{"compound": "Li2MgIn(110) surface", "space_group": "Fm-3m, No. 225", "system": "7.0-Å-thick slab", "method": "HSE12s+SOC", "work function [eV]": 3.70}
{"compound": "Ag5InSn", "space_group": "P4/mmm, No. 123", "system": "neutral Sn_Ag defect (12-fold site), 28-atom supercell, referenced to the pure elements", "method": "PET-OMAD-S (machine-learned potential)", "defect formation energy [eV]": 0.45}
{"compound": "Ti3W3Al2(10-10) surface", "space_group": "R32, No. 155", "system": "4.1-Å-thick slab", "method": "r²SCAN+SOC", "density of states within about 0.2 eV of the Fermi level [states/eV per atom]": 0.861}
{"compound": "HfZr4TiN6", "space_group": "P3m1, No. 156", "system": "neutral V_Zr defect (site 2 of 4), 36-atom supercell, referenced to the pure elements", "method": "DFT (PBEsol)", "defect formation energy [eV]": 3.59}
{"compound": "Rb4CdCl6", "space_group": "R-3c, No. 167", "system": "Cs_Rb defect (8-fold site), sublattice concentration 1/16", "method": "DFT (r2SCAN)", "substitution energy [eV]": -0.05}
{"compound": "MnCo2Sn", "space_group": "Fm-3m, No. 225", "system": "Fe_Co defect, sublattice concentration 1/16", "method": "DFT (r2SCAN)", "remark": "doubtful: the average over energy may be far from the value at the Fermi level itself, and can even change the other way", "spin polarisation near the Fermi level [%]": -6.93}
{"compound": "LuScS2Br2", "system": "neutral Lu_Sc defect in a sheet, 36-atom supercell, referenced to the pure elements", "method": "DFT (r2SCAN)", "defect formation energy [eV]": -0.42}
{"compound": "Li3SrNb4O12", "space_group": "Im-3", "system": "neutral O vacancy, 40-atom cell", "method": "DFT (r2SCAN)", "density of states within about 0.4 eV of the Fermi level [states/eV per atom]": 0.198}
{"compound": "CaPd4Ge2", "space_group": "P42/mnm", "system": "(001) surface, 7.7 Å film", "method": "PET-OMat-S (machine-learned potential)", "surface energy [J/m2]": 1.18}
{"compound": "AuCu3-type YbIn3", "method": "DFT-LDA", "density of states within about 0.2 eV of the Fermi level [states/eV per atom]": 0.448, "mean Fermi velocity [10⁵ m/s]": 9.609}
{"compound": "Cd4Hg2S5Se", "space_group": "P3m1, No. 156", "system": "Bi_Hg defect (next to 1 S and 3 Se), sublattice concentration 1/6", "method": "B3LYP", "remark": "doubtful: a hybrid seldom loses a moment, so this one has probably kept a false state from its start", "calculated widest gap near the Fermi level [eV]": 1.328, "calculated gap between filled and empty levels [eV]": 0.000, "net spin moment of the cell [μB]": 0.006, "largest spin moment on one atom [μB]": 0.002}
{"compound": "PtZn3", "space_group": "Pmmn", "method": "DFT (r2SCAN)", "density of states within about 0.4 eV of the Fermi level [states/eV per atom]": 0.260}
{"compound": "ZrMn6AlIn3Sn2", "space_group": "P-6m2", "method": "DFT (r2SCAN)", "calculated band gap [eV]": 0.00}
{"compound": "Pt4PdCu4", "space_group": "I4/mmm", "system": "(110) surface, 11.3 Å film", "method": "DFT (PBEsol)", "work function [eV]": 5.22}
{"compound": "PdNiIn3(10-10) surface", "space_group": "P-3m1, No. 164", "system": "3.8-Å-thick slab", "method": "HSEsol", "work function [eV]": 4.22}
{"compound": "ScCu6Si2", "space_group": "P4/mmm, No. 123", "system": "Hf_Sc defect, sublattice concentration 1/4", "method": "SOGGA", "density of states within about 0.4 eV of the Fermi level [states/eV per atom]": 0.340}